With r2SCAN+D4, we obtain for tetragonal TaNi₅Te₂ [#139] a compression modulus of 51 GPa. With DFT (r2SCAN), we obtain for InGaN2 [Pmc21] a compression modulus of 165 GPa. With DFT (r2SCAN), we obtain for Ba2La2Bi3 [R-3m] a compression modulus of 20 GPa. With DFT (r2SCAN), we obtain for CoSn3O7 [P-1] a compression modulus of 178 GPa.